Crystal	Case	Method	Remark	Result
amorphous In-Ga oxide (In:Ga = 2:1)	O atom (bonded to 3 In and 1 Ga; 2.69 Å from the defect) at an O vacancy holding one H (charge -1; as H on metal; the missing O was bonded to 2 In and 1 Ga; nearest metals Ga at 1.8 Å, In at 2.0 Å, In at 2.4 Å, In at 3.4 Å and In at 3.5 Å)	LAK on r²SCAN geometries	such values missed their lab check; a learned potential made the glass; it may ionize in a larger cell; metals trap two of the electrons, and in HSE06 such forms are almost never as stable as charge +1; includes a lasting rearrangement of the glass	oxygen-17 quadrupolar coupling C_Q 2.15 MHz
amorphous Ga-Zn oxide (Ga:Zn = 5:1)	O atom (bonded to 3 Ga; 2.63 Å from the defect) at interstitial H (charge -1; as H on metal; nearest metals Ga at 1.6 Å, Ga at 2.3 Å, Ga at 2.6 Å, Ga at 3.0 Å and Ga at 3.2 Å)	DFT-r2SCAN	such values missed their lab check; a learned potential made the glass; usually not the lowest form at this charge	oxygen-17 quadrupolar coupling C_Q 6.11 MHz; asymmetry parameter η of the electric field gradient tensor 0.22
amorphous In-Zn-O with In:Zn = 2:1	O atom (bonded to 3 In and 1 Zn at 2.05 to 2.20 Å), defect-free, melt-quenched sample 8	r²SCAN with semicore states	such values missed their lab check; a learned potential made the glass	oxygen-17 quadrupolar coupling C_Q -2.27 MHz
amorphous In$_2$O$_3$ (a-In$_2$O$_3$)	O atom (bonded to 3 In; 3.36 Å from the defect) at interstitial H (charge +1; as a hydroxyl; nearest metals In at 2.4 Å, In at 2.7 Å, In at 2.8 Å, In at 2.9 Å and In at 3.7 Å)	HSE06 on r²SCAN geometries	such values missed their lab check; a learned potential made the glass	oxygen-17 quadrupolar coupling C_Q 3.89 MHz
amorphous Ga-Zn oxide (Ga:Zn = 2:1)	O atom (bonded to 2 Ga and 1 Zn; 2.91 Å from the defect) at an O vacancy holding one H (charge -1; as H on metal; the missing O was bonded to 2 Ga and 1 Zn; nearest metals Ga at 1.8 Å, Ga at 1.9 Å, Ga at 3.1 Å, Ga at 3.1 Å and Zn at 3.3 Å)	HSE06 on r²SCAN geometries	such values missed their lab check; a learned potential made the glass; metals trap two of the electrons	oxygen-17 quadrupolar coupling C_Q 3.12 MHz
amorphous Ga-Zn oxide (Ga:Zn = 1:5)	O atom (bonded to 1 Ga and 3 Zn; 3.39 Å from the defect) at an O vacancy (charge +2; the missing O was bonded to 1 Ga and 3 Zn; nearest metals Zn at 2.3 Å, Zn at 2.4 Å, Zn at 2.5 Å, Ga at 3.1 Å and Zn at 3.4 Å)	HSE06 on r²SCAN geometries	such values missed their lab check; a learned potential made the glass; includes a lasting rearrangement of the glass	oxygen-17 quadrupolar coupling C_Q 1.86 MHz
amorphous In-Zn-O with In:Zn = 5:1	O atom (bonded to 3 In and 1 Zn; to 2 In and 1 Zn without the defect; 3.45 Å from the defect) at an O vacancy (charge +2; the missing O was bonded to 4 In; nearest metals In at 2.4 Å, In at 2.4 Å, In at 2.6 Å, In at 2.7 Å and In at 3.6 Å)	HSE06 on r²SCAN geometries	such values missed their lab check; a learned potential made the glass	oxygen-17 quadrupolar coupling C_Q 5.41 MHz
amorphous mixed oxide of indium, gallium and zinc in the atomic proportions 3:1:1	O atom (bonded to 2 In and 1 Ga; 3.54 Å from the defect) at interstitial H (charge -1; as H on metal; nearest metals In at 1.9 Å, In at 1.9 Å, Ga at 3.2 Å, Ga at 3.3 Å and Ga at 3.3 Å)	HSE06 on r²SCAN geometries	such values missed their lab check; a learned potential made the glass; usually not the lowest form at this charge	oxygen-17 quadrupolar coupling C_Q 5.48 MHz
amorphous In-Ga-Zn oxide (In:Ga:Zn = 2:1:3)	O atom (bonded to 1 In, 1 Ga and 2 Zn; 2.97 Å from the defect) at an O vacancy holding one H (charge +1; as H on metal; the missing O was bonded to 2 In and 2 Zn; nearest metals Zn at 2.0 Å, In at 2.1 Å, In at 2.4 Å, Zn at 2.5 Å and Zn at 3.5 Å)	HSE06 on r²SCAN geometries	such values missed their lab check; a learned potential made the glass; the sign means little, as η is near 1	oxygen-17 quadrupolar coupling C_Q -2.79 MHz
amorphous mixed oxide of indium, gallium and zinc in the atomic proportions 3:2:1	O atom (bonded to 2 In and 2 Ga; to 2 In and 1 Ga without the defect; 3.30 Å from the defect) at interstitial H (charge +1; as a hydroxyl; nearest metals Zn at 2.3 Å, Ga at 2.4 Å, In at 2.6 Å, Ga at 3.0 Å and In at 3.0 Å)	LAK on r²SCAN geometries	such values missed their lab check; a learned potential made the glass	oxygen-17 quadrupolar coupling C_Q -1.93 MHz
amorphous In-Ga-O with In:Ga = 1:5	O atom (bonded to 4 Ga; 3.89 Å from the defect) at interstitial H (charge +1; as a hydroxyl; nearest metals Ga at 2.4 Å, Ga at 2.5 Å, Ga at 2.9 Å, In at 3.0 Å and Ga at 3.1 Å)	DFT-r2SCAN	such values missed their lab check; a learned potential made the glass; includes a lasting rearrangement of the glass	oxygen-17 quadrupolar coupling C_Q -2.24 MHz; asymmetry parameter η of the electric field gradient tensor 0.52
amorphous InGaZnO$_4$ quenched at 3 K/ps	O atom (bonded to 1 In, 1 Ga and 2 Zn; 2.64 Å from the defect) at an O vacancy with one H 3.6 Å away (charge -1; as H on metal; the missing O was bonded to 2 In and 1 Zn; the metals nearest to the vacant site are Zn at 1.4 Å, Ga at 1.5 Å, In at 2.4 Å, Zn at 2.9 Å and Zn at 3.5 Å)	DFT-r2SCAN	such values missed their lab check; a learned potential made the glass; metals trap two of the electrons, and in HSE06 such forms are almost never as stable as charge +1	oxygen-17 quadrupolar coupling C_Q 2.45 MHz; asymmetry parameter η of the electric field gradient tensor 0.80
amorphous In-Ga-Zn oxide (In:Ga:Zn = 5:1:3)	O atom (bonded to 4 In and 1 Zn; 3.39 Å from the defect) at interstitial H (charge -1; as a hydroxyl; nearest metals Zn at 2.3 Å, Zn at 2.4 Å, In at 2.5 Å, Zn at 2.7 Å and Ga at 2.8 Å)	DFT-r2SCAN	such values missed their lab check; a learned potential made the glass; the structure isn't a minimum in HSE06; it may ionize in a larger cell; metals trap two of the electrons, and in HSE06 such forms are almost never as stable as charge +1; includes a lasting rearrangement of the glass	oxygen-17 quadrupolar coupling C_Q -1.29 MHz; asymmetry parameter η of the electric field gradient tensor 0.74
amorphous mixed oxide of indium, gallium and zinc in the atomic proportions 2:1:2	O atom (bonded to 1 In and 3 Zn at 1.93 to 2.21 Å), defect-free, melt-quenched sample 5	LAK on r²SCAN geometries	such values missed their lab check; a learned potential made the glass	oxygen-17 quadrupolar coupling C_Q 1.68 MHz
amorphous mixed oxide of indium, gallium and zinc in the atomic proportions 2:3:1	O atom (bonded to 2 In, 1 Ga and 1 Zn at 1.90 to 2.47 Å), defect-free, melt-quenched sample 8	r²SCAN with semicore states	such values missed their lab check; a learned potential made the glass	oxygen-17 quadrupolar coupling C_Q -3.09 MHz
amorphous In-Zn-O with In:Zn = 1:2	O atom (bonded to 3 In and 1 Zn at 1.99 to 2.27 Å), defect-free, melt-quenched sample 6	r²SCAN with semicore states	such values missed their lab check; a learned potential made the glass	oxygen-17 quadrupolar coupling C_Q -1.92 MHz
amorphous In-Ga-O with In:Ga = 3:1	O atom (bonded to 2 In and 2 Ga; 2.58 Å from the defect) at an O vacancy (charge 0; the missing O was bonded to 3 In and 1 Ga; nearest metals In at 1.8 Å, In at 2.0 Å, Ga at 2.1 Å, In at 2.7 Å and Ga at 3.7 Å)	DFT-r2SCAN	such values missed their lab check; a learned potential made the glass; it may ionize in a larger cell	oxygen-17 quadrupolar coupling C_Q 2.95 MHz; asymmetry parameter η of the electric field gradient tensor 0.45
amorphous In-Ga-Zn oxide (In:Ga:Zn = 1:4:1)	O atom (bonded to 3 Ga; 2.84 Å from the defect) at interstitial H (charge +1; as a hydroxyl; nearest metals Ga at 2.4 Å, Zn at 2.5 Å, In at 2.6 Å, In at 2.8 Å and Zn at 3.4 Å)	DFT-r2SCAN	such values missed their lab check; a learned potential made the glass	oxygen-17 quadrupolar coupling C_Q 5.60 MHz; asymmetry parameter η of the electric field gradient tensor 0.39
amorphous Ga-Zn oxide (Ga:Zn = 1:2)	O atom (bonded to 4 Zn; 3.38 Å from the defect) at interstitial H (charge -1; as a hydroxyl; nearest metals Zn at 2.4 Å, Zn at 2.6 Å, Zn at 2.6 Å, Zn at 2.6 Å and Zn at 2.7 Å)	LAK on r²SCAN geometries	such values missed their lab check; a learned potential made the glass; metals trap two of the electrons, and in HSE06 such forms are almost never as stable as charge +1; includes a lasting rearrangement of the glass	oxygen-17 quadrupolar coupling C_Q 1.04 MHz
amorphous In-Ga-Zn oxide (In:Ga:Zn = 5:1:6)	O atom (bonded to 1 In and 3 Zn at 1.98 to 2.19 Å), defect-free, quenched sample 6	LAK on r²SCAN geometries	such values missed their lab check; a learned potential made the glass	oxygen-17 quadrupolar coupling C_Q 2.67 MHz
amorphous In-Ga-Zn oxide (In:Ga:Zn = 2:1:1)	O atom (bonded to 2 In and 1 Zn; 3.17 Å from the defect) at an O vacancy (charge +2; the missing O was bonded to 2 In, 1 Ga and 1 Zn; nearest metals In at 2.1 Å, Ga at 2.4 Å, In at 2.7 Å, Zn at 2.7 Å and In at 3.5 Å)	HSE06 on r²SCAN geometries	such values missed their lab check; a learned potential made the glass	oxygen-17 quadrupolar coupling C_Q 6.05 MHz
amorphous Ga2O3	O atom (bonded to 3 Ga; 2.77 Å from the defect) at an O vacancy holding one H (charge -1; as H on metal; the missing O was bonded to 3 Ga; nearest metals Ga at 1.6 Å, Ga at 1.9 Å, Ga at 2.1 Å, Ga at 3.2 Å and Ga at 3.4 Å)	LAK on r²SCAN geometries	such values missed their lab check; a learned potential made the glass; metals trap two of the electrons	oxygen-17 quadrupolar coupling C_Q 5.95 MHz
amorphous In-Ga-Zn oxide (In:Ga:Zn = 1:1:2)	O atom (bonded to 1 In and 2 Ga at 1.88 to 2.16 Å), defect-free, quenched sample 8	r²SCAN with semicore states	such values missed their lab check; a learned potential made the glass	oxygen-17 quadrupolar coupling C_Q 6.51 MHz
amorphous In-Ga-O with In:Ga = 1:2	O atom (bonded to 1 In and 2 Ga at 1.83 to 2.10 Å), defect-free, melt-quenched sample 8	LAK on r²SCAN geometries	such values missed their lab check; a learned potential made the glass	oxygen-17 quadrupolar coupling C_Q 5.00 MHz